compound; space group; case; functional; remark; result
Hf2Zr2AuCu; C2/m; (100) facet, thickness t = 11.2 Å; PBE; -; DOS within ~0.2 eV of E_F 1.386 states/eV per atom
TiNbN2; I41/amd; (001) facet, thickness t = 4.3 Å; optB88-vdW; -; DOS within ~0.2 eV of E_F 0.705 states/eV per atom
Nb2Mn; P-3m1; (0001) surface, 14.2 Å film; LDA; doubtful; DOS within ~0.2 eV of E_F 0.942 states/eV per atom
YVAl6; I4mm; (100) surface, 8.0 Å film; LDA; -; DOS within ~0.2 eV of E_F 0.585 states/eV per atom
NbSSe; R3m; sheet, thickness of 3 layers; PBE+D2; -; DOS within ~0.2 eV of E_F 0.888 states/eV per atom
ordered TiSe0.5S0.5; Imm2; (100) facet, thickness t = 8.2 Å; rVV10; -; DOS within ~0.2 eV of E_F 0.845 states/eV per atom
NaAlGe; P4/nmm; (100) facet, thickness t = 10.5 Å; PBE+D3(BJ); -; DOS within ~0.2 eV of E_F 0.184 states/eV per atom
ZrCoH3; Cmcm; (100) surface, 5.3 Å film; PBE; -; "DOS within ~0.2 eV of E_F 0.445 states/eV per atom; spin polarization around the Fermi energy 5.16 %; highest spin magnetic moment among all atomic sites 0.971 Bohr magnetons"